First-principles data

K$_2$Na$_2$Cd$_4$Bi$_3$As (space group I4mm) by HSE06 (remark: doubtful: it includes the strain energy of another functional's geometry) → energy of mixing from KNaCd2Bi2 and KNaCd2As2 in the P4mm structure 14.22 meV/atom